## gas-phase dissociative electron attachment e⁻ + AlMe2Br → AlMeBr⁻ + CH3
r2SCAN-D4//ωB97X-D3(BJ) results
remark: not checked against measurements
thermochemical threshold energy at 0 K: 1.81 eV

## the gas-phase dissociative electron attachment e⁻ + LuI2 → LuI⁻ + I
PBE0-D3(BJ)//ωB97X-D3(BJ) results
remark: not checked against measurements; includes a large, rough spin-orbit shift
thermochemical threshold energy at 0 K: 2.66 eV

## electron-induced heterolysis MgBr(NH₂) → MgBr⁺ + NH₂⁻ in the gas phase
CCSD(T)//ωB97X-D3(BJ) results
remark: not checked against measurements
thermochemical threshold energy at 0 K: 10.46 eV

## gas-phase dissociative ionization e⁻ + AlMe(OMe) → Al(OMe)⁺ + CH3 + 2 e⁻
r2SCAN-D4//ωB97X-D3(BJ) results
remark: not checked against measurements
thermochemical threshold energy at 0 K: 9.98 eV

## the gas-phase dissociative electron attachment e⁻ + Ni(NMe2) → Ni⁻ + NMe2
r2SCAN-D4//ωB97X-D3(BJ) results
remark: not checked against measurements; the double hybrid and the other functionals disagree
thermochemical threshold energy at 0 K: 1.37 eV

## electron-attachment-induced cleavage of vapor-phase IrO₂Br₂ into neutral IrO₂Br and the atomic bromine anion
ωB97M-V//ωB97X-D3(BJ) results
remark: not checked against measurements
thermochemical threshold energy at 0 K: -2.43 eV

## gas-phase dissociative electron attachment e⁻ + Ge(tBu)Cl3 → Ge(tBu)Cl2⁻ + Cl
ωB97M-V//ωB97X-D3(BJ) results
remark: not checked against measurements
thermochemical threshold energy at 0 K: 1.13 eV

## gas-phase dissociative ionization e⁻ + SnCl3(OPh) → SnCl2(OPh) + Cl⁺ + 2 e⁻
ωB97M-V//ωB97X-D3(BJ) results
remark: not checked against measurements
thermochemical threshold energy at 0 K: 16.30 eV

## the gas-phase ion-pair formation e⁻ + GeMe2Cl2 → GeMeCl2⁻ + CH3⁺ + e⁻
B2GP-PLYP-D3(BJ)//ωB97X-D3(BJ) results
remark: not checked against measurements
thermochemical threshold energy at 0 K: 10.29 eV

## gas-phase dissociative ionization e⁻ + Sn(allyl)Cl3 → SnCl3⁺ + allyl + 2 e⁻
r2SCAN-D4//ωB97X-D3(BJ) results
remark: not checked against measurements
thermochemical threshold energy at 0 K: 10.67 eV

## H-loss channel forming (CF₃)₂COH⁻ in DEA to gaseous (CF₃)₂CHOH, parent molecule: hexafluoroisopropanol
CCSD(T)//ωB97X-D3(BJ) results
remark: not checked against measurements
thermochemical threshold energy at 0 K: 2.03 eV

## the gas-phase dissociative electron attachment e⁻ + IrO2Cl2 → IrO2Cl⁻ + Cl
ωB97M-V//ωB97X-D3(BJ) results
remark: not checked against measurements
thermochemical threshold energy at 0 K: -1.46 eV

## the gas-phase ion-pair formation e⁻ + Ta(NtBu)(NEtMe) → Ta(NEtMe)⁻ + NtBu⁺ (rearranged) + e⁻
ωB97M-V//ωB97X-D3(BJ) results
remark: not checked against measurements
thermochemical threshold energy at 0 K: 11.63 eV

## EI fragmentation Mo(C₂H₄)(CO)₅ + e⁻ → [C₂H₄]⁺ + Mo(CO)₅ + 2e⁻ (gas phase)
ωB97M-V//ωB97X-D3(BJ) results
remark: not checked against measurements
thermochemical threshold energy at 0 K: 11.42 eV

## gas-phase DEA channel AlF₃(thf) + e⁻ → AlF₂(thf)⁻ (weakly bound fragment complex) + F, thf: tetrahydrofuran
B2GP-PLYP-D3(BJ)//ωB97X-D3(BJ) results
remark: not checked against measurements
thermochemical threshold energy at 0 K: 6.06 eV

## gas-phase dissociative electron attachment e⁻ + Ir(MeCp)(C4H6) → Ir(MeCp)⁻ + 1,3-C4H6, ligand: butadiene
r2SCAN-D4//ωB97X-D3(BJ) results
remark: not checked against measurements
thermochemical threshold energy at 0 K: 3.55 eV

## gas-phase ion-pair formation e⁻ + AlH3(py) → AlH2(py)⁺ + H⁻ + e⁻, py: pyridine
ωB97M-V//ωB97X-D3(BJ) results
remark: not checked against measurements
thermochemical threshold energy at 0 K: 7.82 eV

## dissociative electron ionisation of an isolated CH₄ molecule giving neutral CH₃, H⁺ and 2 outgoing electrons
r2SCAN-D4//ωB97X-D3(BJ) results
thermochemical threshold energy at 0 K: 17.86 eV

## dissociative ionization of gaseous IrS by electron impact to form Ir⁺ + S + 2 e⁻
CCSD(T)//ωB97X-D3(BJ) results
remark: not checked against measurements; a large triples correction; includes a large, rough spin-orbit shift; a ground state's spin is unsure
thermochemical threshold energy at 0 K: 12.89 eV

## the gas-phase ion-pair formation e⁻ + InMe(NHMe) → In(NHMe)⁺ + CH3⁻ + e⁻
ωB97M-V//ωB97X-D3(BJ) results
remark: not checked against measurements
thermochemical threshold energy at 0 K: 8.05 eV

## gas-phase dissociative ionization e⁻ + TiMeF → TiF + CH3⁺ + 2 e⁻
PBE0-D3(BJ)//ωB97X-D3(BJ) results
remark: not checked against measurements
thermochemical threshold energy at 0 K: 12.65 eV

## electron-attachment-induced cleavage of vapor-phase GaCl₃(NH₃) into neutral GaCl₂(NH₃) and the atomic chlorine anion
B2GP-PLYP-D3(BJ)//ωB97X-D3(BJ) results
remark: not checked against measurements
thermochemical threshold energy at 0 K: 0.98 eV

## the gas-phase dissociative electron attachment e⁻ + ZrCl3(NHtBu) → ZrCl3⁻ + NHtBu
ωB97M-V//ωB97X-D3(BJ) results
remark: not checked against measurements; a ground state's spin is unsure
thermochemical threshold energy at 0 K: 2.73 eV

## F-loss channel forming CF₃CH₂CHF⁻ in DEA to gaseous CF₃CH₂CHF₂, parent molecule: 1,1,1,3,3-pentafluoropropane
CCSD(T)//ωB97X-D3(BJ) results
remark: not checked against measurements
thermochemical threshold energy at 0 K: 4.31 eV